When CuMoO3 [#167] is calculated with r²SCAN+U, the energy of the lowest non-altermagnetic order relative to the lowest altermagnetic order is -172.2 meV per magnetic atom.